Crystal & Symmetry & Functional & Result \\
\hline
GaNi3Ca2 & P63/mmc & r²SCAN & ω_p 3.69 eV; rms electron group velocity at E_F 3.77 ×10⁵ m/s; ρ_0λ product 14.9 ×10⁻¹⁶ Ω m²; min. plasma freq. 2.62 eV; highest plasma frequency ω_p in any direction 5.20 eV; ρ × λ (best axis) 8.53 ×10⁻¹⁶ Ω m² \\
RhMn4Ta5 & P4/mmm & r²SCAN & ω_p 3.47 eV; rms electron group velocity at E_F 4.41 ×10⁵ m/s; ρ_0λ product 19.6 ×10⁻¹⁶ Ω m²; min. plasma freq. 2.57 eV; highest plasma frequency ω_p in any direction 3.84 eV; ρ × λ (best axis) 15.8 ×10⁻¹⁶ Ω m² \\
Sc2HfCo & Pnma & r²SCAN & ω_p 2.08 eV; rms electron group velocity at E_F 1.84 ×10⁵ m/s; ρ_0λ product 22.9 ×10⁻¹⁶ Ω m²; min. plasma freq. 1.60 eV; highest plasma frequency ω_p in any direction 2.54 eV; ρ × λ (best axis) 16.3 ×10⁻¹⁶ Ω m² \\
Ba3InHf2O9 & P-3m1 & r²SCAN & ω_p 1.45 eV; rms electron group velocity at E_F 1.54 ×10⁵ m/s; ρ_0λ product 38.4 ×10⁻¹⁶ Ω m²; min. plasma freq. 1.33 eV; highest plasma frequency ω_p in any direction 1.50 eV; ρ × λ (best axis) 36.3 ×10⁻¹⁶ Ω m² \\
SrSc2Ni9 & R-3m & r²SCAN & ω_p 2.96 eV; rms electron group velocity at E_F 2.46 ×10⁵ m/s; ρ_0λ product 15.3 ×10⁻¹⁶ Ω m²; min. plasma freq. 2.40 eV; highest plasma frequency ω_p in any direction 3.20 eV; ρ × λ (best axis) 13.6 ×10⁻¹⁶ Ω m² \\
Sr2CaZn3 & P4/mmm & r²SCAN & ω_p 4.93 eV; rms electron group velocity at E_F 6.06 ×10⁵ m/s; ρ_0λ product 14.1 ×10⁻¹⁶ Ω m²; min. plasma freq. 4.46 eV; highest plasma frequency ω_p in any direction 5.15 eV; ρ × λ (best axis) 12.7 ×10⁻¹⁶ Ω m² \\
NdFe12B6 & R-3m & r²SCAN & ω_p 3.04 eV; rms electron group velocity at E_F 2.49 ×10⁵ m/s; ρ_0λ product 16.1 ×10⁻¹⁶ Ω m²; min. plasma freq. 2.97 eV; highest plasma frequency ω_p in any direction 3.20 eV; ρ × λ (best axis) 13.1 ×10⁻¹⁶ Ω m² \\
Mg2YCa2 & Cmmm & r²SCAN & ω_p 3.57 eV; rms electron group velocity at E_F 4.44 ×10⁵ m/s; ρ_0λ product 18.1 ×10⁻¹⁶ Ω m²; min. plasma freq. 3.43 eV; highest plasma frequency ω_p in any direction 3.76 eV; ρ × λ (best axis) 17.2 ×10⁻¹⁶ Ω m² \\
ZnCuLa & P-62m & r²SCAN & ω_p 3.80 eV; rms electron group velocity at E_F 3.74 ×10⁵ m/s; ρ_0λ product 13.7 ×10⁻¹⁶ Ω m²; min. plasma freq. 3.24 eV; highest plasma frequency ω_p in any direction 4.71 eV; ρ × λ (best axis) 9.37 ×10⁻¹⁶ Ω m² \\
M23C6-type Cr21Mo2C6 & - & r²SCAN & ω_p 1.06 eV; rms electron group velocity at E_F 0.82 ×10⁵ m/s; ρ_0λ product 39.3 ×10⁻¹⁶ Ω m²; current spin polarization 8 % \\
SnAlMg6 & P4/mmm & r²SCAN & ω_p 6.93 eV; rms electron group velocity at E_F 10.4 ×10⁵ m/s; ρ_0λ product 11.2 ×10⁻¹⁶ Ω m²; min. plasma freq. 6.80 eV; highest plasma frequency ω_p in any direction 6.99 eV; ρ × λ (best axis) 11.0 ×10⁻¹⁶ Ω m² \\
TiU3Ge5 & P63/mcm & r²SCAN & ω_p 1.82 eV; rms electron group velocity at E_F 1.67 ×10⁵ m/s; ρ_0λ product 29.6 ×10⁻¹⁶ Ω m²; min. plasma freq. 1.51 eV; highest plasma frequency ω_p in any direction 2.31 eV; ρ × λ (best axis) 22.8 ×10⁻¹⁶ Ω m² \\